DFT-PBEsol run on FeCoPtNi (Pmmm), +5.4% shear strain between [001] and [010] finished: electronic DOS in a window of about ±0.2 eV centered on the Fermi energy = 0.737 states/eV per atom, near-E_F spin polarization = -41.36 %, largest single-site spin moment (m_max) = 2.841 μB, strain energy = 17.03 meV/atom, shear stress = 8.303 GPa
WC run on Pt6ZnIn (P4/mmm) finished: electronic DOS in a window of about ±0.2 eV centered on the Fermi energy = 0.845 states/eV per atom
DFT (r2SCAN) run on GeTiCSn (R3m) finished: electronic DOS in a window of about ±0.2 eV centered on the Fermi energy = 0.617 states/eV per atom, average band velocity magnitude at E_F = 4.687 10⁵ m/s
SCAN run on TiSnSe4 (P2/m) finished: electronic DOS in a window of about ±0.2 eV centered on the Fermi energy = 0.260 states/eV per atom